Calculated properties

crystal & symmetry & case & measured & theory & theoretical bandgap energy [eV] \\
\hline
Co₇Pt & P6̄m2 & - & - & DFT (PBEsol) & 0.00 \\
Pb5S2Se2Te & C2/m & -2.25% uniaxial strain along [010] & - & r2SCAN meta-GGA & 0.51 \\
CoIn4 & Im-3m & - & - & MS0 & 0.00 \\
Li₃MoO₃F₃ & R3 & - & - & HSE06 hybrid DFT & 5.74 \\
BiSF & P63mc & - & - & HSE06+D3(BJ) & 2.34 \\
Ti₃Pd₅ & P4/mmm & - & - & optB88-vdW & 0.00 \\
Er₃GaO & Pm3̄m & - & - & PBEsol+SOC & 0.00 \\
ordered Rb₀.₅Na₂.₅As & Immm & -0.5% (010) biaxial strain & - & DFT (PBEsol) & 0.00 \\
TiRhPtZn & I4̄m2 & - & - & DFT (PBEsol) & 0.00 \\
CaFeTeO₆ & P312 & uud spin arrangement & - & TASK & 0.00 \\
La₂TaNbO₈ & C2 & - & - & HSE06 hybrid DFT & 5.42 \\
ZrHfSe₂Te₂ & P2/m & uniaxial strain ε = -1.5% along [100] & - & HISS & 0.27 \\
MnAl6 & Cmcm & -0.8% uniaxial strain along [010] & unstrained MnAl6 (Cmcm): band gap 0 eV (metallic, no gap) & DFT (PBEsol) & 0.00 \\
CoIr & P3m1 & - & - & optB88-vdW & 0.00 \\
Cd₄Sn₂S₃Te₃ & P3m1 & - & - & DFT-LDA & 0.00 \\
Si2CGe & Pmc21 & -1.5% biaxial strain in the (100) plane & - & PBEsol+SOC & 0.00 \\
Lu₂AlSi₂ & Immm & - & - & r2SCAN+SOC & 0.00 \\
neptunium monosulfide & Fm3̄m & +0.8% (001) biaxial strain & - & HSE12s & 0.00 \\
BaPbRuGe₂ & I4mm & - & - & HSE06 hybrid DFT & 0.00 \\
K2BaMnV2O8 & P-3m1 & +1% biaxial strain in the (11-20) plane & - & r2SCAN meta-GGA & 2.22 \\
Cs₂Ge₂Se₅ & P2₁/c & - & - & HISS & 3.35 \\
Na₂ScTiO₄ & P2/m & - & - & optPBE-vdW & 0.00 \\
ZnSnCl₆ & R3̄ & - & - & HSE06 hybrid DFT & 3.19 \\
Ta₂MoS₄Se₂ & P6̄m2 & -1.5% (0001) biaxial strain & - & HSE06 hybrid DFT & 0.00 \\